DFT results

PBEsol ΔSCF on HSE06 geometries run on SiO₂ film on the Si(110) substrate, Si atom (bonded to 3 Si at 2.36 to 2.51 Å; 2.1 Å from the defect's centre; 8.9 Å into the Si from the interface) at a Si vacancy (charge 0; 8.6 Å into the Si from the interface) in a stack (remark: atoms' shifts narrowly missed their lab check; one small model of the interface; the frozen core made Si's shifts 12% too large in test molecules) finished: defect-induced shift in the Si 2p binding energy of the same atom = 0.03 eV, initial-state term of ΔEB(Si 2p) relative to the same atom in the defect-free model = 0.48 eV, core-hole screening contribution to the Si 2p shift with respect to the same atom in the absence of the defect = -0.45 eV
r²SCAN ΔSCF on HSE06 geometries run on nitrided SiO2 on the polar faces of 4H-SiC, Si atom (bonded to 3 O at 1.63 to 1.64 Å and 1 Si at 2.56 Å; 1.4 Å from the defect's centre; 4.1 Å into the amorphous SiO2 from the interface at the C face (000-1) of 4H-SiC) at an O vacancy (charge 0; 5.4 Å into the amorphous SiO2 from the interface at the C face (000-1) of 4H-SiC) in a stack (remark: atoms' shifts narrowly missed their lab check; one small model of the interface; the frozen core made Si's shifts 12% too large in test molecules) finished: defect-induced shift in the Si 2p binding energy of the same atom = -0.61 eV